Simulation summary

formula, functional, remark, thermochemical reaction threshold ΔE(0 K) [eV]
the gas-phase dissociative ionization e⁻ + GaMe2(SH) → GaMe2⁺ + SH + 2 e⁻, r2SCAN-D4//ωB97X-D3(BJ), not checked against measurements, 9.75
gas-phase dissociative electron attachment e⁻ + ZnEtI → ZnEt + I⁻, r2SCAN-D4//ωB97X-D3(BJ), not checked against measurements, 0.41
gas-phase dissociative electron attachment e⁻ + Ru(MeCp)H → RuH + MeCp⁻, ωB97M-V//ωB97X-D3(BJ), not checked against measurements, 2.12
gas-phase electron-impact dissociative ionization Rh(NH2)2 + e⁻ → NH2⁺ + Rh(NH2) + 2e⁻, r2SCAN-D4//ωB97X-D3(BJ), not checked against measurements, 13.99